Calculated properties

1. CH3CH2I on (111)-oriented iridium with a preadsorbed MeCp density of 1.9 × 10¹⁴ cm⁻², lateral cell area: 1.61 nm²: rev-vdW-DF2 q_Bader(ads) 0.18 e, adsorption-induced work function change -0.37 eV, wavenumber of the stiffest harmonic adsorbate mode 3035 1/cm
2. MoF6 on Al-precovered Mo(110) (14.3 Al/nm²), lateral cell area: 1.12 nm²: rev-vdW-DF2 (remark: an adsorbed state may be short-lived) q_Bader(ads) -2.58 e, adsorption-induced work function change 0.81 eV, wavenumber of the stiffest harmonic adsorbate mode 652 1/cm
3. RuF5 on F-precovered Ru(0001) (11.8 F/nm²), lateral cell area: 1.02 nm²: rev-vdW-DF2 (remark: an adsorbed state may be short-lived) q_Bader(ads) -1.11 e, adsorption-induced work function change 0.43 eV, wavenumber of the stiffest harmonic adsorbate mode 636 1/cm
4. cyclic adsorbate cyclo[C(CHCO)CHCHCHCH] on a Rh(100) slab: rev-vdW-DF2 q_Bader(ads) -0.71 e, adsorption-induced work function change at a coverage of one adsorbate per 1.16 nm² -0.69 eV, wavenumber of the stiffest harmonic adsorbate mode 3069 1/cm